Calculated properties

Hf₃Zr₂NbN₆ in P3m1
functional: PBEsol
V/N: 11 A^3/atom

HfPtMn in I4mm
functional: TM
remark: doubtful: it includes the strain energy of another functional's geometry
formation enthalpy: -0.5 eV/atom

Rh2Pt2Ni3Al7 in P4/mmm
functional: MS-PBEl
V/N: 13 A^3/atom

NbAu₄ in R-3m
functional: r2SCAN
unit-cell edge length a: 2.915 angstrom
c lattice constant: 35.86 angstrom
theoretical density: 16.62 g/cm3
mean nearest-neighbour (NN) spacing: 2.897 angstrom